crystal; case; functional; remark; result
the aqueous cleavage of the Ge-O bond of Ge(OH)3-OGe(OH)3 (a cluster model of GeO2) by oxalic acid; 3 further explicit waters, etchant at 1 mol/L, associative path; PBE0-D3(BJ)/SMD//B3LYP-D4; "this method missed its lab check; in ωB97M-V/SMD it lies below a neighboring minimum, so is no barrier from that side"; relative free energy of the second transition structure (H transfer) at 25 °C, with the sum of the isolated reactants set to zero 28.7 kJ/mol
H2O2/HCl oxidation of the Ge-Ge bond in GeH(GeH3)(OH)-GeH3, a cluster model of germanium, in water; 3 additional explicit water molecules, 1 M preassociated etchant, stepwise oxidation; LC-ωPBE-D3(BJ)/SMD//B3LYP-D4; "this method missed its lab check; in ωB97M-V/SMD it lies below a neighboring minimum, so is no barrier from that side"; relative free energy of the second transition structure (H transfer) at 25 °C, with the sum of the isolated reactants set to zero 26.9 kJ/mol
H3PO4-promoted Si–O hydrolysis in water of Si(CH3)3-OH (a cluster model of low-k organosilicate glass); 3 additional explicit H₂O, etchant at 1 mol L⁻¹, associative reaction path; PBE0-D3(BJ)/SMD//B3LYP-D4; "this method missed its lab check; in ωB97M-V/SMD it lies below a neighboring minimum, so is no barrier from that side"; free-energy change from the separated reactants to the second transition state (Si–O bond scission accompanied by hydrogen transfer) at 25 °C 78.2 kJ/mol
the aqueous cleavage of the Si-N bond of Si(OSiH3)(NH2)2-NHSiH3 (a cluster model of silicon oxynitride) by HO2⁻ (keeping its O-O bond); 3 further explicit waters, etchant at 1 mol/L, associative path; r2SCAN-D4/SMD//B3LYP-D4; "this method missed its lab check; in ωB97M-V/SMD it lies below a neighboring minimum, so is no barrier from that side"; relative free energy of the second transition structure (H transfer) at 25 °C, with the sum of the isolated reactants set to zero 25.7 kJ/mol
Si–N bond cleavage in SiF3-NHCH3 (a cluster model of SiCN) by HF in aqueous solution; 3 additional explicit H₂O, etchant at 1 mol L⁻¹, associative reaction path; ωB97M-V/SMD//B3LYP-D4; "this method missed its lab check; in ωB97M-V/SMD it lies below a neighboring minimum, so is no barrier from that side"; ΔG‡ of TS2 (2 H transfers) measured from the separated reactants at 25 °C -4.6 kJ/mol
aqueous Si–N hydrolysis (cluster: Si(CH3)3-NHSiH3, model for: SiCN, reagent: H2O, assisting species: NH3); 3 additional explicit H₂O, etchant at 1 mol L⁻¹, associative reaction path; ωB97M-V/SMD//B3LYP-D4; "this method missed its lab check; in ωB97M-V/SMD it lies below a neighboring minimum, so is no barrier from that side"; free-energy change from the separated reactants to the second transition state (Si–N bond scission accompanied by hydrogen transfer) at 25 °C 105.9 kJ/mol
wet-chemical cleavage of Si(OSiH3)(SiH3)2-H at the Si-H bond by OH⁻ together with N(CH3)4⁺ in aqueous medium, as a model of native oxide on Si; associative route in 1 M pre-associated etchant with 3 extra explicit solvent waters; ωB97M-V/C-PCM//B3LYP-D4; "this method missed its lab check; no saddle was found, so a constrained structure stands in for it"; free energy of the second transition state (Si–H bond breaking) relative to the isolated reactants at 25 °C 23.3 kJ/mol
aqueous cleavage of the Ge-O bond of Ge(GeH3)(OH)2-OGeH3 (a cluster model of germanium's native oxide) by water; microsolvated by 3 additional waters, in pure water, associative channel; ωB97M-V/SMD//B3LYP-D4; "this method missed its lab check; in ωB97M-V/SMD it lies below a neighboring minimum, so is no barrier from that side"; free energy of the second transition state (Ge–O bond breaking) relative to the isolated reactants at 25 °C 36.1 kJ/mol
H3O⁺-assisted hydrolysis of Si(OH)3–CH3 (a cluster mimicking low-k organosilica) at the Si–C bond in water; 1 further explicit water, etchant at 1 mol/L, dissociative path; ωB97M-V/C-PCM//B3LYP-D4; "this method missed its lab check; in ωB97M-V/SMD it lies below a neighboring minimum, so is no barrier from that side; with so few waters the separated reactants lie too high, so the etchant seems too reactive"; relative free energy of the second transition structure (H transfer) at 25 °C, with the sum of the isolated reactants set to zero 118.9 kJ/mol
F⁻-mediated splitting of Si(GeH3)(SiH3)(OH)-GeH3 (SiGe model cluster) at its Si–Ge bond under aqueous conditions; 3 additional explicit H₂O, etchant at 1 mol L⁻¹, associative reaction path; r2SCAN-D4/SMD//B3LYP-D4; "this method missed its lab check; no saddle was found, so a constrained structure stands in for it"; free energy of the second transition state (Si–Ge bond breaking) relative to the isolated reactants at 25 °C 41.8 kJ/mol
the aqueous cleavage of the Si-O bond of Si(OH)2-O in the ring Si(OH)2O(SiH2O) (a cluster model of strained SiO2) by H3PO4; 3 further explicit waters, etchant at 1 mol/L, associative path; ωB97M-V/SMD//B3LYP-D4; "this method missed its lab check; no saddle was found, so a constrained structure stands in for it"; Gibbs energy change from the separated reactants to transition state 2 (Si–O bond scission accompanied by 3 hydrogen transfers) at 25 °C 15.1 kJ/mol
the aqueous cleavage of the Si-Ge bond of Si(OH)-Ge at a corner of a ten-atom cage cut from silicon and capped with H, as on a (111) face, with Si elsewhere (a cluster model of SiGe) by HF2⁻; 3 further explicit waters, etchant at 1 mol/L, associative path; LC-ωPBE-D3(BJ)/SMD//B3LYP-D4; "this method missed its lab check; no saddle was found, so a constrained structure stands in for it"; free energy of the second transition state (Si–Ge bond breaking) relative to the isolated reactants at 25 °C 85.5 kJ/mol
Si–O bond cleavage in Si(OH)F2-OSiH3 (a cluster model of SiO2) by H3PO4 in aqueous solution; 2 additional explicit H₂O, etchant at 1 mol L⁻¹, associative reaction path; LC-ωPBE-D3(BJ)/SMD//B3LYP-D4; "this method missed its lab check; in ωB97M-V/SMD it lies below a neighboring minimum, so is no barrier from that side"; "relative free energy of the second transition structure (H transfer) at 25 °C, with the sum of the isolated reactants set to zero 40.3 kJ/mol; free energy of the third transition state (Si-O bond breaking) with respect to the isolated reactants at 25 °C 44.2 kJ/mol"
wet-etch step in which HF, with H3O⁺ present, breaks the Si-Si bond of SiF2-Si on an edge of a ten-atom silicon cluster terminated by H (cluster model of the (100) Si face), in aqueous solution; associative route in 1 M pre-associated etchant with 3 extra explicit solvent waters; ωB97M-V/C-PCM//B3LYP-D4; "this method missed its lab check; no saddle was found, so a constrained structure stands in for it"; ΔG(TS2, Si–Si cleavage) vs. separated reactants at 25 °C 127.5 kJ/mol
the aqueous cleavage of the Si-O bond of Si(OH)3-OSi(OH)3 (a cluster model of SiO2) by H3PO4; no further explicit waters, etchant at 1 mol/L, associative path; r2SCAN-D4/SMD//B3LYP-D4; "this method missed its lab check; the vibrations don't confirm a saddle"; free energy of the second transition state (Si–O bond breaking) relative to the isolated reactants at 25 °C 65.7 kJ/mol
H3PO4-assisted hydrolysis of the Si-O bond of Si(C6H5)(OH)2-OSiH3 in water (cluster model of a low-k film or silane monolayer); 3 additional explicit H₂O, etchant at 1 mol L⁻¹, associative reaction path; r2SCAN-D4/SMD//B3LYP-D4; "this method missed its lab check; in ωB97M-V/SMD it lies below a neighboring minimum, so is no barrier from that side"; "ΔG‡ of TS2 (2 H transfers) measured from the separated reactants at 25 °C 68.7 kJ/mol; ΔG(isolated reactants → TS3) at 25 °C with Si-O bond breaking and H transfer in TS3 68.0 kJ/mol"
aqueous Si–O hydrolysis (cluster: SiH(GeH3)2-OH, model for: SiGe, reagent: H2O, assisting species: H3PO4); 3 additional explicit H₂O, etchant at 1 mol L⁻¹, associative reaction path; PBE0-D3(BJ)/SMD//B3LYP-D4; "this method missed its lab check; in ωB97M-V/SMD it lies below a neighboring minimum, so is no barrier from that side"; free-energy change from the separated reactants to the second transition state (Si–O bond scission accompanied by hydrogen transfer) at 25 °C 61.4 kJ/mol
Ta2O5 etching by aqueous HF2⁻ plus NH4⁺ (cluster TaO(OH)2-OTaO(OH)2, Ta-O bond broken); 3 extra explicit H2O, [preassociated etchant] = 1 M, via initial coordination of the entering group to the metal; PBE0-D3(BJ)/SMD//B3LYP-D4; "this method missed its lab check; the vibrations don't confirm a saddle; includes the metal's uptake of water; the metal may hold too few waters; forms with a further bridge, which can be much lower, were left out"; Gibbs free energy change ΔG on going from the separated reactants to the second TS (Ta–F bond formation) at 25 °C -84.2 kJ/mol
the aqueous cleavage of the Zr-O bond of Zr(OH)3-OZr(OH)3 (a cluster model of ZrO2) by acetic acid; 3 further explicit waters, etchant at 1 mol/L, a path on which the metal first binds the new group; LC-ωPBE-D3(BJ)/SMD//B3LYP-D4; "this method missed its lab check; in ωB97M-V/SMD it lies below a neighboring minimum, so is no barrier from that side; includes the metal's uptake of water; the metal may hold too few waters; forms with a further bridge, which can be much lower, were left out"; relative free energy of the second transition structure (H transfer) at 25 °C, with the sum of the isolated reactants set to zero -87.3 kJ/mol
reaction of the NH2O⁻ anion with SiH3–GeH3 (model compound for SiGe) that cleaves the Si–Ge linkage in water; 3 additional explicit H₂O, etchant at 1 mol L⁻¹, associative reaction path; r2SCAN-D4/SMD//B3LYP-D4; "this method missed its lab check; no saddle was found, so a constrained structure stands in for it"; free energy of the second transition state (Si–Ge bond breaking) relative to the isolated reactants at 25 °C 23.2 kJ/mol
Si–O bond cleavage in Si(OH)3-OSiH3 (a cluster model of SiO2) by H3PO4 in aqueous solution; etchant at 1 mol/L, no additional explicit waters, associative path; ωB97M-V/SMD//B3LYP-D4; "this method missed its lab check; in ωB97M-V/SMD it lies below a neighboring minimum, so is no barrier from that side"; free energy of the second transition state (Si–O bond breaking) relative to the isolated reactants at 25 °C 56.3 kJ/mol
aqueous-phase reaction of HF plus H3PO4 with the low-k SiCOH model cluster Si(OSiH3)(CH3)2–OSiH3 that breaks the Si–O bond; associative route in 1 M pre-associated etchant with 3 extra explicit solvent waters; r2SCAN-D4/SMD//B3LYP-D4; "this method missed its lab check; in ωB97M-V/SMD it lies below a neighboring minimum, so is no barrier from that side"; free-energy change from the separated reactants to the second transition state (Si–O bond scission accompanied by hydrogen transfer) at 25 °C 72.4 kJ/mol
Si-H bond scission in SiH3-H by OH⁻ with N(CH3)4⁺ in water; associative route in 1 M pre-associated etchant with 3 extra explicit solvent waters; ωB97M-V/SMD//B3LYP-D4; "this method missed its lab check; no saddle was found, so a constrained structure stands in for it"; free energy of the second transition state (Si–H bond breaking) relative to the isolated reactants at 25 °C 45.1 kJ/mol
aqueous-phase Si–O bond scission in the SiO2 model cluster Si(OSiH3)3-OH by H2O with the assistance of ethylenediamine (EDA); 3 additional explicit H₂O, etchant at 1 mol L⁻¹, associative reaction path; PBE0-D3(BJ)/SMD//B3LYP-D4; "this method missed its lab check; in ωB97M-V/SMD it lies below a neighboring minimum, so is no barrier from that side"; relative free energy of the second transition structure (H transfer) at 25 °C, with the sum of the isolated reactants set to zero 34.9 kJ/mol
aqueous HF + H3O⁺ attack breaking the Si-O bond of Si(CF3)(OH)2-OSiH3 (cluster model of a low-k dielectric film or a silane monolayer); associative route in 1 M pre-associated etchant with 3 extra explicit solvent waters; r2SCAN-D4/SMD//B3LYP-D4; "this method missed its lab check; in ωB97M-V/SMD it lies below a neighboring minimum, so is no barrier from that side"; relative free energy of the second transition structure (H transfer) at 25 °C, with the sum of the isolated reactants set to zero 22.9 kJ/mol
reaction in which H2O2 in water oxidizes the gallium–arsenic bond of the GaAs model cluster Ga(OH)2(H2O)-AsH2; multistep oxidation in 1 M etchant with 6 extra explicit solvent waters; ωB97M-V/SMD//B3LYP-D4; "this method missed its lab check; probably too high, as this functional overestimates saddles with a long O-O bond; includes the metal's uptake of water; the metal may hold too few waters"; relative free energy ΔG of transition state 2 (H transfer accompanying As–O formation and rupture of Ga–As and O–O) at 25 °C with the separated reactants taken as zero 108.1 kJ/mol
Si-N cleavage reaction in the SiN_x wet etch by aqueous HF (model cluster SiF3-NHSiH3); 2 additional explicit H₂O, etchant at 1 mol L⁻¹, associative reaction path; r2SCAN-D4/SMD//B3LYP-D4; "this method missed its lab check; in ωB97M-V/SMD it lies below a neighboring minimum, so is no barrier from that side"; relative free energy of the second transition structure (H transfer) at 25 °C, with the sum of the isolated reactants set to zero -4.0 kJ/mol
F⁻-induced scission of the Si-Br bond of the halogen-etched Si model cluster SiH2(SiH3)-Br in water; 3 additional explicit H₂O, etchant at 1 mol L⁻¹, associative reaction path; ωB97M-V/C-PCM//B3LYP-D4; "this method missed its lab check; no saddle was found, so a constrained structure stands in for it"; free energy of the second transition state (Si–Br bond breaking) relative to the isolated reactants at 25 °C -52.2 kJ/mol
Sn–O bond cleavage in Sn(OH)F2-OSn(OH)3 (a cluster model of SnO2) by H3PO4 in aqueous solution; 1 M etchant, 3 more waters treated explicitly, bond from the metal to the incoming group forms first; r2SCAN-D4/SMD//B3LYP-D4; "this method missed its lab check; no saddle was found, so a constrained structure stands in for it; includes the metal's uptake of water; the metal may hold too few waters; forms with a further bridge, which can be much lower, were left out"; free energy of the second transition state (Sn–O bond breaking) relative to the isolated reactants at 25 °C -118.2 kJ/mol
bond-breaking attack by aqueous HF, with H3O⁺ present, on the Zr–O bond of the Zr-silicate model cluster ZrF3–OSi(OH)3; 3 extra explicit H2O, [preassociated etchant] = 1 M, via initial coordination of the entering group to the metal; LC-ωPBE-D3(BJ)/SMD//B3LYP-D4; "this method missed its lab check; in ωB97M-V/SMD it lies below a neighboring minimum, so is no barrier from that side; includes the metal's uptake of water; the metal may hold too few waters; forms with a further bridge, which can be much lower, were left out"; relative free energy of the second transition structure (H transfer) at 25 °C, with the sum of the isolated reactants set to zero -12.8 kJ/mol
Ge(OH)2F-SiH3 + HO2⁻ reaction in aqueous solution (Ge–Si bond oxidation, SiGe cluster model); multistep oxidation in 1 M etchant with 3 extra explicit solvent waters; LC-ωPBE-D3(BJ)/SMD//B3LYP-D4; this method missed its lab check; "Gibbs energy of the second transition state relative to the separated reactants (Si-O forms and Ge-O breaks, 25 °C) 18.3 kJ/mol; relative free energy of the second intermediate (reference: separated reactants), bond not yet broken, 25 °C 14.5 kJ/mol; Gibbs energy of the third transition state relative to the separated reactants (Ge-O forms, Ge-Si breaks, O-O breaks and H transfer, 25 °C) 30.2 kJ/mol"
the aqueous cleavage of the Si-F bond of Si(SiH3)3-F (a cluster model of silicon after a halogen's etch) by acid hydrolysis with H3O⁺; 4 further explicit waters, etchant at 1 mol/L, associative path; PBE0-D3(BJ)/SMD//B3LYP-D4; "this method missed its lab check; in ωB97M-V/SMD it lies below a neighboring minimum, so is no barrier from that side; probably too high, as the hydronium must stay beside the bond"; free-energy change from the separated reactants to the second transition state (Si–F bond scission accompanied by hydrogen transfer) at 25 °C 65.5 kJ/mol